First-principles data

EAM (force field) predicts that orthorhombic Co4MoNi2Ta (Amm2) (+1.6% biaxial strain in the (010) plane, other dimensions held) has a strain energy of 7.560 meV/atom and an average in-plane stress (σxx + σyy)/2 (tensile > 0) of 5.935 GPa. DFT (PBE) predicts that HgCd3S3Se (P3m1) has a VRH shear modulus G of 15.83 GPa, an E_VRH of 42.99 GPa, a C11 of 72.82 GPa, a C12 of 42.91 GPa, a C13 of 35.05 GPa and a C33 of 82.27 GPa. DFT (PBE) predicts that trigonal AlAs2Ga2P (P3m1) (-0.5% biaxial strain in the (0001) plane) has a cell parameter a of 3.985 Å, a lattice constant c of 9.822 Å, a D_calc of 4.270 g/cm³, an average distance from each atom to its closest neighbor of 2.426 Å, a shortest center-to-vertex distance in the Ga coordination polyhedron of 2.424 Å and a maximum distance from Ga to its first-shell neighbors of 2.483 Å. r2SCAN meta-GGA predicts that tetragonal Ba3FNiO4 (I4/mcm) has a total magnetic moment per atom of 0.00 μB per atom. DFT (PBE) gives orthorhombic AlCu2InO4 (Imm2) a conduction-band effective mass of 0.52 m_0. DFT (PBE) predicts that L12 MnZn3 (Pm-3m) (remark: not the ground state) has a D_calc of 7.569 g/cm³, an average distance from each atom to its closest neighbor of 2.690 Å, a cell parameter a of 3.805 Å and a minimum nearest-neighbour distance for Zn of 2.690 Å. As measured, MnZn3 (Pm-3m) has a = 3.86 Å (α, L1_2, below 320 C). DFT (PBE) predicts that cubic perovskite RbZnF3 (Pm-3m) (+2% biaxial strain in the (110) plane) (remark: doubtful) has a reciprocal of the direction-averaged inverse hole effective mass of 1.317 m_0. PBE0 predicts that rhombohedral indium phosphide (InP) (R-3m) has a theoretical E_gap of 1.91 eV. In experiments on InP (F-43m), the band gap is 1.35 eV (300 K).